Simulation summary

indium zinc oxide (amorphous, 1 In per 5 Zn), Zn atom (bonded to 4 O; 2.40 Å from the defect) at interstitial H (charge +1; as a hydroxyl; nearest metals Zn at 2.2 Å, Zn at 2.3 Å, Zn at 2.4 Å, Zn at 2.5 Å and Zn at 2.6 Å) | LAK on r²SCAN geometries (remark: such values missed their lab check; a learned potential made the glass) | C_Q(⁶⁷Zn) -19.2 MHz
gallium zinc oxide (amorphous, 1 Ga per 5 Zn), Zn atom (bonded to 4 O; 3.89 Å from the defect) at an O vacancy holding one H (charge +1; as H on metal; the missing O was bonded to 1 Ga and 3 Zn; nearest metals Zn at 1.7 Å, Zn at 2.1 Å, Zn at 2.2 Å, Ga at 3.0 Å and Zn at 3.4 Å) | r2SCAN meta-GGA (remark: such values missed their lab check; a learned potential made the glass) | C_Q(⁶⁷Zn) 17.7 MHz | quadrupole asymmetry parameter η 0.76